First-principles data

crystal & space group & system & method & remark & formation enthalpy [eV] \\
\hline
HgFeAl4S8 & F-43m, cubic & neutral Al vacancy defect (VAl), 28-atom cell, from the pure elements & PBEsol & - & 5.02 \\
Ca6SnGeO2 & Fm-3m, cubic & neutral Ca vacancy defect (VCa), 30-atom cell, from the pure elements & PBEsol & - & 2.32 \\
ZrAs & Fm-3m, cubic & neutral As vacancy defect (VAs), 32-atom cell, Zr-rich & LDA & - & 0.52 \\
HfZrSi2O8 & I-4m2, tetragonal & neutral Si vacancy defect (VSi) (site 2 of 2), 36-atom cell, from the pure elements & AM05 & doubtful: it includes the strain energy of another functional's geometry & 14.73 \\
K2TaNbO6 & P4/mmm, tetragonal & neutral O vacancy defect (VO) (next to 2 Nb), 30-atom cell, from the pure elements & PBE & doubtful: it includes the strain energy of another functional's geometry & 5.21 \\
rhombohedral BiFeO3 & R3c & neutral Fe-on-Bi antisite, 30-atom cell, from the pure elements & LDA & doubtful: it includes the strain energy of another functional's geometry & 1.51 \\
YNbO4 & P2/c, monoclinic & neutral Y self-interstitial (Y_i), 24-atom cell, from the pure elements & PET-OMat-S (machine-learned potential) & - & 2.14 \\
rock-salt TaC & Fm-3m, cubic & neutral H interstitial (H_i), 32-atom cell, Ta-rich & PBEsol & doubtful & 1.87 \\
Mg2FeClBr5 & P3m1, trigonal & neutral Mg vacancy defect (VMg) (next to 6 Br), 36-atom cell, from the pure elements & rVV10 & - & 5.65 \\
Pb2ScNbO6 & Amm2, orthorhombic & neutral O vacancy defect (VO) (next to 1 Nb), 30-atom cell, from the pure elements & PBE & doubtful: it includes the strain energy of another functional's geometry & 4.94 \\
SnGeSi2O8 & C2, monoclinic & neutral O vacancy defect (VO) (site 2 of 4), 24-atom cell, from the pure elements & r2SCAN & doubtful: it includes the strain energy of another functional's geometry & 3.73 \\
Si4GeSn3 & R3m, rhombohedral & neutral Si vacancy defect (VSi) (site 3 of 4), 32-atom cell, from the pure elements & PBEsol & - & 1.40 \\
MgYAg & P31m, trigonal & neutral Ag-on-Y antisite (AgY), 27-atom cell, from the pure elements & r2SCAN & - & 1.40 \\
WVS4 & P-6m2, hexagonal & neutral S vacancy defect (Va_S) (next to 3 W), 24-atom cell, from the pure elements & MACE-MPA-0 (machine-learned potential) & doubtful: it includes the strain energy of another functional's geometry & 2.64 \\
Nb2CO2Se & P21, monoclinic & neutral Nb vacancy defect (VNb) (next to 2 C and 2 O), 24-atom cell, from the pure elements & r2SCAN+rVV10 & doubtful: it includes the strain energy of another functional's geometry & 4.12 \\
HfSSe & P3m1, trigonal & neutral Cu interstitial (Cu_i), 27-atom cell, from the pure elements & PET-OMat-S (machine-learned potential) & doubtful: it includes the strain energy of another functional's geometry & 0.51 \\
CoAl5 & P2/m & neutral Al vacancy (next to 10 Al and 2 Co), 36-atom cell, Al-rich & PET-OMat-S (machine-learned potential) & - & 0.40 \\
K2Sb2HfS6 & P-3, trigonal & neutral Sb self-interstitial (Sb_i), 33-atom cell, from the pure elements & PBEsol & doubtful & 2.09 \\
Ge11Si & P1, triclinic & neutral Ge vacancy defect (VGe) (site 5 of 11), 24-atom cell, Si-rich & PET-OMat-S (machine-learned potential) & - & 2.87 \\
InGa3P4 & R3m, rhombohedral & neutral In vacancy defect (VIn), 32-atom cell, from the pure elements & revPBE+D3(BJ) & doubtful: it includes the strain energy of another functional's geometry & 3.15 \\
La2GaAl2As & Imm2 & neutral As-on-Ga antisite, 30-atom cell, from the pure elements & PET-OMAD-S (machine-learned potential) & - & -0.53 \\
IrPd2NiGe2 & P-4m2 & neutral Pd vacancy, 24-atom cell, from the pure elements & MACE-MPA-0 (machine-learned potential) & - & 1.05 \\
WRuSi & P31m, trigonal & neutral W-on-Si antisite (WSi) (3-fold site), 27-atom cell, from the pure elements & BLYP & doubtful: it includes the strain energy of another functional's geometry & 2.03 \\
Sr2TiO4 & Immm, orthorhombic & neutral O vacancy defect (VO) (site 3 of 3), under -0.75% of biaxial strain in the (100) plane, 35-atom cell, from the pure elements & PBEsol & - & 5.77 \\
FePd & P63/mmc, hexagonal & neutral Pd-on-Fe antisite (PdFe), 36-atom cell, Fe-rich & PET-OMat-S (machine-learned potential) & - & -0.37 \\
TaNbAl6 & C2/m & neutral Al vacancy (next to 8 Al, 3 Nb and 1 Ta), 24-atom cell, from the pure elements & LDA & doubtful: it includes the strain energy of another functional's geometry & 2.96 \\
HfZrTi2O8 & I-4m2, tetragonal & neutral Zr-on-Ti antisite (ZrTi) (site 2 of 2), 36-atom cell, from the pure elements & PW91 & doubtful: it includes the strain energy of another functional's geometry & 0.56 \\
ZrSeTe & P3m1, trigonal & neutral Se-on-Zr antisite (SeZr), 27-atom cell, from the pure elements & revTPSS & doubtful: it includes the strain energy of another functional's geometry & 3.98 \\
Ga6PAs5 & P3m1, trigonal & neutral As vacancy defect (VAs) (site 5 of 5), 36-atom cell, from the pure elements & PBEsol & - & 3.02 \\
SnSiC2 & P3m1 & neutral Sn-on-Si antisite (site 1 of 2), 32-atom cell, from the pure elements & RPBE & doubtful: it includes the strain energy of another functional's geometry & 2.27 \\
Mo3B2 & P4/mbm & neutral Mo vacancy (6-fold site), 30-atom cell, Mo-rich & PBE & - & 2.62 \\
ZrTiSi4 & Amm2 & neutral Si vacancy (site 2 of 4), 30-atom cell, from the pure elements & PW91 & doubtful: it includes the strain energy of another functional's geometry & 0.77 \\